First-principles data

tetragonal CuIn2PSe2 in I-4m2, tetragonal, pressure: 4 GPa; r2SCAN; unit cell dimension a 4.078 Å; c-axis lattice parameter 17.06 Å; density 5.644 g/cm3; average nearest-neighbor distance 2.442 Å; shortest P–X distance (X in the first shell) 2.505 Å; maximum distance from P to its first-shell neighbors 2.505 Å
tetragonal InAl2BN4 in P-42m, tetragonal, pressure: 10 GPa; r2SCAN; unit cell dimension a 4.322 Å; c-axis lattice parameter 4.208 Å; density 4.978 g/cm3; average nearest-neighbor distance 1.752 Å; shortest Al–X distance (X in the first shell) 1.885 Å; maximum distance from Al to its first-shell neighbors 1.885 Å
tetragonal V8Pd in I4/mmm, tetragonal, pressure: 3 GPa; r2SCAN; unit cell dimension a 8.846 Å; c-axis lattice parameter 3.034 Å; density 7.190 g/cm3; average nearest-neighbor distance 2.535 Å; shortest Pd–X distance (X in the first shell) 2.631 Å; maximum distance from Pd to its first-shell neighbors 3.034 Å
La2ZrScGe2 in Immm, at 2 GPa; r2SCAN; unit cell dimension a 4.300 Å; unit-cell parameter b 4.318 Å; c-axis lattice parameter 16.17 Å; density 6.188 g/cm3; average nearest-neighbor distance 2.988 Å; shortest Ge–X distance (X in the first shell) 2.884 Å
monoclinic YAlCl6 in C2, monoclinic; HSE06+D3; unit cell dimension a 6.442 Å; unit-cell parameter b 11.16 Å; c-axis lattice parameter 6.401 Å; density 2.519 g/cm3; average nearest-neighbor distance 2.369 Å; conventional-cell β 109.7 degrees
tetragonal Ag3BiS4 in I-42m, tetragonal; r2SCAN; unit cell dimension a 5.843 Å; c-axis lattice parameter 11.69 Å; density 5.500 g/cm3; average nearest-neighbor distance 2.524 Å
ThO2 in Fm-3m; r2SCAN; unit cell dimension a 5.603 Å; density 9.973 g/cm3; average nearest-neighbor distance 2.426 Å; shortest Th–X distance (X in the first shell) 2.426 Å; maximum distance from Th to its first-shell neighbors 2.426 Å; vs experiment: a = 5.596 Å (face-centred cubic), density 10 g/cm³ (face-centred cubic)
monoclinic Na2CdSTe in Cm, monoclinic; r2SCAN; unit cell dimension a 7.955 Å; unit-cell parameter b 4.594 Å; c-axis lattice parameter 7.214 Å; density 4.006 g/cm3; average nearest-neighbor distance 2.739 Å; mean interatomic distance between tellurium and its 7 nearest neighbouring atoms 3.138 Å
tetragonal MgZn3Zr4Rh4 in I4mm, tetragonal; r2SCAN; unit cell dimension a 4.615 Å; c-axis lattice parameter 18.79 Å; density 8.273 g/cm3; average nearest-neighbor distance 2.719 Å; shortest Zr–X distance (X in the first shell) 2.743 Å; maximum distance from Zr to its first-shell neighbors 3.614 Å
monoclinic PoTeSe4 in P2/m, monoclinic; r2SCAN+D3(BJ); unit cell dimension a 6.915 Å; unit-cell parameter b 3.999 Å; c-axis lattice parameter 12.59 Å; density 6.326 g/cm3; average nearest-neighbor distance 2.830 Å; conventional-cell β 100.4 degrees
tetragonal In4AlP5 in I-4m2, tetragonal; HSE06; unit cell dimension a 4.110 Å; c-axis lattice parameter 29.07 Å; density 4.337 g/cm3; average nearest-neighbor distance 2.503 Å
monoclinic MgV2S6 in C2/m, monoclinic, (001)-plane biaxial strain: +3%; r2SCAN; unit cell dimension a 12.15 Å; unit-cell parameter b 4.320 Å; c-axis lattice parameter 8.357 Å; density 2.459 g/cm3; average nearest-neighbor distance 2.201 Å; shortest S–X distance (X in the first shell) 2.072 Å
orthorhombic NbWMo4 in Cmm2, orthorhombic; r2SCAN; unit cell dimension a 3.174 Å; unit-cell parameter b 4.500 Å; c-axis lattice parameter 13.47 Å; density 11.40 g/cm3; average nearest-neighbor distance 2.721 Å
monoclinic YScAl2N4 in P2/m, monoclinic, (001)-plane biaxial strain: +3.6%; r2SCAN; unit cell dimension a 5.545 Å; unit-cell parameter b 3.235 Å; c-axis lattice parameter 5.357 Å; density 4.493 g/cm3; average nearest-neighbor distance 2.181 Å; shortest N–X distance (X in the first shell) 2.114 Å
orthorhombic InAlN2 in Pmn2_1, orthorhombic, ε_[010] = +0.8%, uniaxial; r2SCAN; unit cell dimension a 3.286 Å; unit-cell parameter b 5.908 Å; c-axis lattice parameter 5.269 Å; density 5.513 g/cm3; average nearest-neighbor distance 1.949 Å; shortest N–X distance (X in the first shell) 1.870 Å
orthorhombic Ta4CuNi2 in Cmmm, orthorhombic; r2SCAN; unit cell dimension a 4.891 Å; unit-cell parameter b 8.438 Å; c-axis lattice parameter 5.000 Å; density 14.56 g/cm3; average nearest-neighbor distance 2.552 Å
hexagonal CaHOI in P6_3mc, hexagonal, pressure: 1.5 GPa; r2SCAN; unit cell dimension a 4.006 Å; c-axis lattice parameter 11.03 Å; density 3.987 g/cm3; average nearest-neighbor distance 1.809 Å; mean distance between the calcium site and the 3 closest atoms 2.377 Å
monoclinic MgBeCd4Se2Te4 in C2, monoclinic, ε_[010] = -1%, uniaxial; r2SCAN; unit cell dimension a 6.271 Å; unit-cell parameter b 18.39 Å; c-axis lattice parameter 6.280 Å; density 5.280 g/cm3; average nearest-neighbor distance 2.595 Å; shortest Cd–X distance (X in the first shell) 2.678 Å
rhombohedral Al2B5N6P in R3m, rhombohedral, (0001)-plane biaxial strain: -1.5%; r2SCAN; unit cell dimension a 2.783 Å; c-axis lattice parameter 48.87 Å; density 3.389 g/cm3; average nearest-neighbor distance 1.621 Å; shortest P–X distance (X in the first shell) 1.816 Å; maximum distance from P to its first-shell neighbors 1.971 Å
Ta2Sn in I4/mmm; r2SCAN; unit cell dimension a 3.546 Å; c-axis lattice parameter 9.073 Å; density 13.99 g/cm3; average nearest-neighbor distance 2.898 Å
trigonal RbCu3TeSe in P3m1, trigonal; HSE06; unit cell dimension a 5.515 Å; c-axis lattice parameter 7.125 Å; density 4.271 g/cm3; average nearest-neighbor distance 2.543 Å; mean interatomic distance between copper and its 6 nearest neighbouring atoms 2.634 Å
tetragonal GaAl2P2Sb in I-4m2, tetragonal, pressure: 4 GPa; r2SCAN; unit cell dimension a 3.962 Å; c-axis lattice parameter 16.87 Å; density 3.854 g/cm3; average nearest-neighbor distance 2.397 Å; shortest Al–X distance (X in the first shell) 2.362 Å; maximum distance from Al to its first-shell neighbors 2.567 Å
Ir6Zn3ZrAl2 in Immm, +1.5% biaxial strain in the (100) plane; r2SCAN; unit cell dimension a 4.266 Å; unit-cell parameter b 6.203 Å; c-axis lattice parameter 13.08 Å; density 14.34 g/cm3; average nearest-neighbor distance 2.614 Å; shortest Zr–X distance (X in the first shell) 2.708 Å
PdTl2F6 in Fm-3m; r2SCAN; unit cell dimension a 8.546 Å; density 6.697 g/cm3; average nearest-neighbor distance 2.165 Å